First-principles data

La$_6$In$_5$Sb (Immm); r2SCAN meta-GGA; C$_{abs}$/V of a small sphere in water (400–700 nm) 19 μm²/μm³; C$_{abs}$/V of a small sphere in water (700–1350 nm) 5.4 μm²/μm³
CsNaNbOF$_5$ (Pbcn); r2SCAN meta-GGA; mean atoms-in-molecules (AIM) charge on Cs 0.94 e; mean atoms-in-molecules (AIM) charge on Na 0.91 e; mean atoms-in-molecules (AIM) charge on Nb 3.00 e; mean atoms-in-molecules (AIM) charge on O -1.07 e; mean atoms-in-molecules (AIM) charge on F -0.76 e
NiCuZn$_2$ (Cmmm); r2SCAN meta-GGA; unsigned quadrupole coupling constant (QCC) of Cu 12.5 MHz; Cu NQR frequency ν$_{NQR}$ (highest line) 6.46 MHz; zz component of the Zn electric-field-gradient tensor in its principal axis system -2.37 ×10²¹ V/m²; asymmetry parameter of the electric field gradient at Zn 0.71; unsigned quadrupole coupling constant (QCC) of Zn 7.00 MHz; Zn NQR frequency ν$_{NQR}$ (highest line) 1.94 MHz
Mn$_5$SnO$_8$ (P1); r2SCAN+U shifted to the HSE06 gap; RI at 589 nm (19° from the c axis) 1.63; index of refraction at 589 nm for light polarized almost perpendicular to the ac-plane 2.08; real part of the refractive index at 589 nm with the electric field 4° off the a axis 2.48